Formula & System & Method & Remark & Result \\
\hline
bilayer MoS2 (0° twist, sliding from AbA BcB to AbA CaC) & at +1% biaxial strain, sites lettered from the bottom, anions in capitals & rev-vdW-DF2 & not checked against measurements; sensitive to the choice of valence shells & Eb 22.36 meV Å⁻²; energy barrier for interlayer sliding 16.88 meV per unit cell; area-normalised energy barrier to interlayer sliding 1.910 meV Å⁻²; critical shear stress for interlayer sliding 525 MPa \\
4-layer stack of InSe in AbbA BccB CaaC BccB stacking & sites lettered from the bottom, anions in capitals & LDA & not checked against measurements; the LDA lacks long-range dispersion & interlayer binding energy Eb per interface 10.21 meV Å⁻² \\
a 5-layer stack of WSe2 in AbA BcB AbA BaB CbC stacking & sites lettered from the bottom, anions in capitals & r2SCAN+rVV10 & not checked against measurements & interlayer binding energy Eb per interface 22.05 meV Å⁻²; electrostatic potential jump from the vacuum below to the vacuum above 48.6 mV; vertical 2D polarization (up is positive) 0.430 pC/m \\
WS2 (3 ML, layer sequence AbA BcB CbC) & sites lettered from the bottom, anions in capitals & LDA & not checked against measurements; the LDA lacks long-range dispersion & interlayer binding energy Eb per interface 12.42 meV Å⁻² \\
bilayer MoSe2 (0° twist, sliding from AbA BcB to AbA CaC) & at -2% biaxial strain, sites lettered from the bottom, anions in capitals & optB86b-vdW & not checked against measurements; sensitive to the choice of valence shells & Eb 25.03 meV Å⁻²; energy barrier for interlayer sliding 15.16 meV per unit cell; area-normalised energy barrier to interlayer sliding 1.683 meV Å⁻²; critical shear stress for interlayer sliding 458 MPa \\
5-layer stack of BN in Ab Bc Cb Ac Cb stacking & sites lettered from the bottom, anions in capitals & r2SCAN+rVV10 & not checked against measurements & interlayer binding energy Eb per interface 21.47 meV Å⁻²; electrostatic potential jump from the vacuum below to the vacuum above 115.5 mV; vertical 2D polarization (up is positive) 1.023 pC/m \\
antiparallel bilayer of ZrS2 on GaSe sliding from AbbA BaC to AbbA CbA stacking & sites lettered from the bottom, anions in capitals, strained to a common lattice & LDA & not checked against measurements; the LDA lacks long-range dispersion & interlayer binding energy (in AbbA CbA stacking) 11.40 meV/Å² \\
α-In2Se3 bilayer whose upper layer (4-fold side down) shifts laterally from BcCaB to CaAbC over an AcBbA lower layer (4-fold side up) & at +2% biaxial strain, sites lettered from the bottom, anions in capitals & rev-vdW-DF2 & not checked against measurements; a layer's own planes slip at some shifts, so it may keep its form only by symmetry; sensitive to the choice of valence shells & Eb 15.73 meV Å⁻²; critical shear stress for interlayer sliding 337 MPa \\